DFT results

| compound | symmetry | case | functional | remark | result |
|---|---|---|---|---|---|
| the gas-phase dissociative ionization e⁻ + EtPO3H2 → CH2P(O)(OH)2 + CH3⁺ + 2 e⁻ | - | parent molecule: ethylphosphonic acid | B2GP-PLYP-D3(BJ)//ωB97X-D3(BJ) | not checked against measurements | Eth (thermochemical, 0 K) 13.54 eV |
| gaseous Fe(iPr-amd)3 | - | iPr-amd: N,N'-diisopropylacetamidinato | PBE0-D3(BJ) | a ground state's spin is unsure | molecular dipole moment 0.16 D; HOMO level -5.18 eV; theoretical E_LUMO − E_HOMO 3.58 eV; E_ZPVE 1927.7 kJ/mol; S⦵(298 K) 978 J/(mol K); strongest IR band position (harmonic) 1579 1/cm |
| gas-phase dissociative ionization e⁻ + ZnMe(OSiH3) → ZnMe + SiH3O⁺ (rearranged) + 2 e⁻ | - | - | B2GP-PLYP-D3(BJ)//ωB97X-D3(BJ) | not checked against measurements | Eth (thermochemical, 0 K) 10.86 eV |
| V_O near the a-SiO2/a-InGaZnO4 interface, model 2 | - | 6.6 Å into the amorphous InGaZnO4 from interface 1, total charge +1, reaction: H in the O vacancy → the vacancy + H on a nearby anion | HISS | one path at one site in one model; the products have a lower arrangement; not checked against measurements | energy of the transition state relative to the final state 1.34 eV; ΔE_rxn 0.33 eV |
| the reaction RhCl(CO)2(g) → Rh(s) + 1/2 Cl2(g) + 2 CO(g) | - | - | ωB97M-V with measured sublimation enthalpies | this method missed its lab check | change in enthalpy on reaction, ΔH, at 298 K 0.20 eV |
| the reaction Ta((CH3)3CNH)(NH2)* → Ta((CH3)3CNH2)(NH)* on N-terminated ε-TaN(10-11) | - | - | RPBE//rev-vdW-DF2 | - | reaction barrier measured from the adsorbed reactant 1.52 eV |
| the reaction H2* → 2 H* on Mo(110) precovered with 7.1 F per nm² | - | 1.12 nm² cell | harmonic transition-state theory on RPBE//rev-vdW-DF2 | the saddle has no imaginary mode on a rigid slab; the saddle is mainly another motion than the bond's breaking | lg(k_rev/s⁻¹) at 300 °C, site-normalised, unit coverages 5.4; base-10 logarithm of the reaction probability per incident gas molecule at 300 °C, if not blocked by the layer -5.0 |
| H/Si(001)-(2×1) | - | band of the rock of SiH2 bonded to two Si (mixed with the rock of GeH2 bonded to two Si; one mode per cell) at the reacting site before the step H* + H* → H2(g) (with both atoms from the first of two neighbouring top atoms that aren't dimerised (SiH-H and GeH-H); each site atom also has an outer H), 2.4 nm² cell | GGA-PBEsol | less sure, as it couples to atoms that were held | harmonic normal-mode frequency 380 1/cm |
| unsupported 6-cation-layer HfO2 (100) slab cleaved from the antipolar Pbca phase | - | indexed on a 10.0 × 5.2 × 5.0 Å cell, with 2 × (O replaced by NH) on each face per 26 Å² cell | r2SCAN+rVV10 | not checked against measurements | effective CN in cation plane 1, numbered from the surface inward and averaged over both faces 5.7; effective CN in cation plane 2, numbered from the surface inward and averaged over both faces 6.7; effective CN in cation plane 3, numbered from the surface inward and averaged over both faces 6.9 |
| β-Ga2O3 | C2/m | Zn on Ga's site, charge +1, spin 1, on the Ga site with 4 O at a mean 1.84 Å, about Cs symmetry, nucleus: Ga with 6 O at 1.93 to 2.09 Å, 3.36 Å from the atom with the most spin, mean of 2 alike | PBEsol on HSE06 geometries | the isotropic part lacks core polarization | Fermi contact term for ⁶⁹Ga -10.8 MHz; b(⁶⁹Ga) (axial hf term, A∥ = a + 2b) 0.17 MHz |
| wurtzite GaN | P6_3mc | As–B complex (As(N)–B(Ga)), in its lowest form at each charge | HSE06 | not checked against measurements | relaxation volume of the defect with charge 0 4.4 Å3; strain derivative of the formation energy in charge state 0 under tensile biaxial strain in the (001) plane -89 meV/%; dE_f/dε for uniaxial stress ∥ [100] (ε > 0 in tension, q = 0, min. over orientations) -50 meV/%; strain sensitivity of the defect formation energy under [100] uniaxial tensile stress, signed maximum over orientations (q = 0) 9 meV/% |
| 4H-SiC | P6_3mc | O–O complex (O(C)–O(C)), 4H polytype, charge +1, spin 1/2, on the hexagonal site of C and the hexagonal site of C, about C1 symmetry, nucleus: O with 2 Si at 1.68 to 1.71 Å, part of the defect, 2.32 Å from the atom with the most spin | HSE06 | this charge is never the stable one | isotropic hyperfine parameter a for ¹⁷O -77.9 MHz; uniaxial hyperfine constant b of the oxygen-17 nucleus (A∥ = a + 2b) -9.58 MHz; Voronoi spin population of the atom 0.080 electrons; net s-electron spin within the atom's projector augmented-wave sphere 0.008 electrons; local p-channel spin population (PAW-sphere projection) 0.041 electrons |
| amorphous ternary oxide containing indium and gallium in a mole ratio of 1 to 1 | - | O atom (bonded to 2 In and 1 Ga at 1.82 to 2.11 Å), defect-free, quenched sample 4 | r2SCAN with semicore states | such values missed their lab check; a learned potential made the glass | ¹⁷O quadrupolar coupling constant C_Q 4.24 MHz |
| the reaction SiHF2* → SiHF* + F* on Ir(111) | - | - | RPBE//rev-vdW-DF2 | - | reaction barrier measured from the adsorbed reactant 1.51 eV |
| amorphous In-Ga-Zn oxide (In:Ga:Zn = 4:1:1) | - | In atom (bonded to 5 O; 3.90 Å from the defect) at an O vacancy (charge +2; the missing O was bonded to 3 In and 1 Zn; nearest metals In at 2.4 Å, In at 2.6 Å, Zn at 2.6 Å, In at 2.7 Å and In at 3.3 Å) | r²SCAN | such values missed their lab check, which had only other elements; a learned potential made the glass; the sign means little, as η is near 1 | ¹¹⁵In quadrupolar coupling constant C_Q -144 MHz; quadrupolar asymmetry 0.90 |
| a-InGaZnO4 obtained at a quenching rate of 270 K ps⁻¹ | - | Ga atom (bonded to 5 O; 3.70 Å from the defect) at an O vacancy (charge 0; the missing O was bonded to 1 In and 3 Zn; nearest metals In at 1.4 Å, Zn at 1.7 Å, Zn at 2.1 Å, Zn at 2.4 Å and Ga at 3.7 Å) | r²SCAN | such values missed their lab check; a learned potential made the glass | C_Q(⁷¹Ga) -20.4 MHz; quadrupolar asymmetry 0.87 |
| zinc-blende AlP | F-43m | F on P's site, charge +2, F relaxed off the site, no free-carrier scattering | PBEsol (partly with r2SCAN force constants) + T-matrix and Boltzmann transport | the same calculation in r2SCAN missed its lab check on dopants that give free carriers; the defect's scattering is probably a little low | kL (300 K, defect conc. 1e17 cm⁻³) 82.4 W/mK; lattice thermal conductivity (LTC) with 1 × 10^18 defects/cm^3 at T = 300 K 80.4 W/mK; κph (T = 300 K, n_def = 1 × 10¹⁹ cm⁻³) 66.9 W/mK; κ_latt(300 K) at a defect concentration of 1×10²⁰ cm⁻³ 34.7 W/mK; lattice thermal conductivity κL (300 K, 1e21 defects/cm³) 12.5 W/mK |
| C dangling bond (backed by three Si, a C adatom on the hollow site) near the interface of SiO2 on the polar faces of 4H-SiC (model 4) | - | 0.5 Å into the amorphous SiO2 from interface 1, the Si face, (0001), of 4H-SiC against SiO2, total charge 0, reaction: C• + H2 → C-H + H | HSE06 | one path at one site in one model; the released atom ends up bonded, not free; this method missed its lab check | ΔEIS vs. DB⁰ + H2(g) 0.11 eV; ΔETS vs. DB⁰ + H2(g) 0.52 eV; FS energy referenced to the separated reactants, neutral dangling bond and gas-phase H2 -2.21 eV; reaction energy referenced to isolated reactants, with the products fully separated -0.12 eV |
| clean GaAs(110) | - | Hf atom (in Cl3Hf; bonded to 3 Cl, and to As of the surface) of the adsorbed product of the step HfCl4 → HfCl3* + Cl*, coverage 0.74 per nm² | HSE06 ΔSCF on r2SCAN+rVV10 geometries | its lab check passed, but had no case like this; its calibration, in a metal, may not carry over; the product may have lower forms; less sure, as electrons probably drifted into a level that the hole pulls down; less sure for a transition metal in a compound | Hf 4f7/2 binding energy (referenced to the vacuum level of the adsorbate-free surface, calibrated to one measured line) 22.18 eV |
| a Si dangling bond (backed by two O and one Si) near the interface of SiO2 on Si0.75Ge0.25(110) strained to Si | - | 1.4 Å into the amorphous SiO2 from interface 1, total charge 0, reaction: Si• + H2 → Si-H + H | HISS | one path at one site in one model; the released atom ends up bonded, not free; the same calculation in HSE06 missed its lab check | ΔEIS vs. DB⁰ + H2(g) 0.12 eV; ΔETS vs. DB⁰ + H2(g) 0.95 eV; FS energy referenced to the separated reactants, neutral dangling bond and gas-phase H2 0.14 eV; reaction energy referenced to isolated reactants, with the products fully separated 0.64 eV |
| As2Se3 | C2/m | Sb on Se's site, on the 4i site with 3 As neighbours at a mean 2.58 Å | DD-RSH-CAM | this charge state isn't settled | closest antimony–selenium distance, charge state +3 2.60 Å; off-center distance of the Sb dopant, charge state +3 1.77 Å; closest antimony–selenium distance, charge state +2 2.55 Å; off-center distance of the Sb dopant, charge state +2 0.76 Å; closest antimony–selenium distance, charge state +1 2.57 Å; off-center distance of the Sb dopant, charge state +1 0.83 Å |
| clean TiN(100) | - | N atom (bonded to 3 H, and to Ti of the surface) of intact adsorbed NH3, coverage 0.86 per nm² | r2SCAN ΔSCF on r2SCAN+rVV10 geometries | not checked against measurements | N 1s BE shift from N with 3 bonded H neighbors in NH3 vapor (WF of the adsorbate-free surface added) -2.01 eV; nitrogen 1s chemical shift (initial-state part, relative to nitrogen bonded to 3 H in NH3 vapour, after adding the work function of the surface without adsorbates) 1.58 eV; relaxation contribution to the N 1s chemical shift relative to N bonded to 3 H in the free NH3 molecule, after addition of the adsorbate-free substrate's work function -3.59 eV |
| gas-phase dissociative electron attachment e⁻ + Si(nPr) → Si + nPr⁻ | - | - | PBE0-D3(BJ)//ωB97X-D3(BJ) | not checked against measurements | Eth (thermochemical, 0 K) 2.99 eV |
| the gas-phase ligand exchange NbF5 + Al(CH3)2Cl → NbClF4 + Al(CH3)2F | - | - | collision-limit rate theory on PW6B95-D3(BJ)//ωB97X-D3(BJ) | not checked against measurements; no saddle was found, and the real rate may be far lower; the pair may be trapped as a complex | log10 of an upper limit on the rate constant (cm³ molecule⁻¹ s⁻¹) at 100 °C in the high-pressure limit -9.7; log10 of an upper limit on the rate constant (cm³ molecule⁻¹ s⁻¹) at 200 °C in the high-pressure limit -9.7; log10 of an upper limit on the rate constant (cm³ molecule⁻¹ s⁻¹) at 300 °C in the high-pressure limit -9.6; log10 of an upper limit on the rate constant (cm³ molecule⁻¹ s⁻¹) at 400 °C in the high-pressure limit -9.6 |